DFT results

When LaPd₂Si₂ [I4/mmm, No. 139] ((100) single crystal, in-plane transport perpendicular to [010], fully diffuse surface scattering (p = 0)) is calculated with r2SCAN + a Boltzmann size-effect model (remark: not checked against measurements; its bulk resistivity comes from a calculation that missed its lab check), the resistivity of a 5 nm wide square wire at 295 K is 21.8 μΩ cm, the resistivity of a 10 nm wide square wire at 295 K is 16.2 μΩ cm and the resistivity of a 20 nm wide square wire at 295 K is 13.3 μΩ cm.

We ran r2SCAN+rVV10 on the etch step (*Ge)GeH3 + H(g) → *Ge• + GeH4(g) (H• breaking the last Ge-Ge back bond; once the site has reacted with 2 H2) on Si₀.₅Ge₀.₅(100) (2×1) reconstruction with one H on each atom of the dimers (lateral cell area of 1.22 nm²) (remark: one random arrangement of the alloy) and found that its zero-point energy correction to the reaction energy, from separated reactants to separated products is 0.16 eV.

We ran DFT-r2SCAN on a regular Si-O bond near the interface of nitrided SiO2 on Si(001) (0.9 Å into the amorphous SiO2 from interface 1, total charge 0, reaction: among the atoms of Si-O + H2, a step that breaks H-H and forms Si-H and O-H) (remark: one path at one site in one model; not checked against measurements) and found that its energy of the final state relative to the initial state is 2.34 eV.

We ran DFT-r2SCAN on Si [Fd3̄m, No. 227] (with an isotropic external pressure maintained at 4 GPa) and found that its a-axis lattice constant is 5.372 Å.

When a parallel bilayer of CdI2-type ZnCl2 on H-MoTe2 in AbA AbC stacking (atomic planes listed from the bottom, A/B/C for anions, layers strained to share one in-plane unit cell) is calculated with HSE06-D3(BJ) on r2SCAN+rVV10 geometries (remark: not checked against measurements; sensitive to the layer spacing, which this method didn't relax), the total energy minus that of the AbA BcA-stacked structure is 83.53 meV per unit cell.

When Rh6Sn5B2 [P-62m] (r2SCAN structure) is calculated with DFT-PBEsol, the mean Fermi velocity v_F is 5.38 ×10⁵ m/s.

We ran DFT-r2SCAN on antipolar orthorhombic (Pbca) HfO₂ co-doped with 3.12 cat.% La and 3.12 cat.% Ta (cell and ions relaxed to zero stress, single Hf₃₀LaTaO₆₄ SQS cell) (remark: not checked against measurements) and found that its calculated band gap E_g (counting any defect levels) is 4.2 eV.

We ran rev-vdW-DF2 on the reaction SiClI2* → SiClI* + I* on Si-terminated IrSi(011) (axes b < a < c) (remark: not checked against measurements) and found that its ΔE_rxn (species adsorbed separately) is -0.71 eV.